Calculations on Ru3Co in P63/mmc with DFT (PBEsol) yield a calculated band gap of 0.00 eV.
Calculations on the (101) surface of MgIn2Po4 in I-42m (5.7 Å film) with r2SCAN meta-GGA yield a calculated band gap of 1.12 eV.
With HSE12s, we obtain for Ta<sub>4</sub>AgAu in #1 a calculated band gap of 0.00 eV.
With DFT (PBEsol), we obtain for the (001) surface of marcasite-type NiSe2 in Pnnm (3.6 Å film) a calculated band gap of 0.00 eV.
Calculations on a slab cut parallel to the (100) plane of MgSnN<sub>2</sub> (about 9 Å thick ({10-10} on the underlying hexagonal axes), with Pb for the outermost Sn) with HSE06 hybrid DFT yield a calculated band gap of 0.56 eV.
Calculations on the (11-20) surface of Ni3Fe in R-3m (7.4 Å film) with HSE12s yield a calculated band gap of 0.00 eV.
Calculations on Y<sub>4</sub>Au<sub>3</sub>Zn(110) in #123 (7.5 Å film) with HSE12s yield a calculated band gap of 0.00 eV.
Calculations on NaN3 in R-3m with HSE03 yield a calculated band gap of 5.24 eV.
With HSE06@PBE, we obtain for LiC<sub>2</sub>HO<sub>2</sub> in #2 a calculated band gap of 4.67 eV.
With HSE06 hybrid DFT, we obtain for LaVNiP<sub>2</sub>(100) in #119 (5.7 Å film) a calculated band gap of 0.00 eV.
Calculations on HfTeSe<sub>4</sub> in #12 with rVV10 yield a calculated band gap of 0.50 eV.
With HSE06+D3, we obtain for a 2D slab of TaSe<sub>2</sub>H in #160 (2 layers) a calculated band gap of 2.70 eV.
Calculations on MgPd<sub>5</sub>Ag<sub>4</sub>(110) in #123 (6.7 Å film) with HISS yield a calculated band gap of 0.00 eV.
Calculations on the (010) surface of CdSn5Se6 in C2/m (6.3 Å film) with HSE06 hybrid DFT yield a calculated band gap of 0.00 eV.
Calculations on SrCa<sub>5</sub>Zn<sub>4</sub> in #123 with r2SCAN+rVV10 yield a calculated band gap of 0.00 eV.
With r2SCAN+rVV10+SOC, we obtain for Ca<sub>2</sub>Pd<sub>6</sub>Sb<sub>3</sub> in #189 a calculated band gap of 0.00 eV.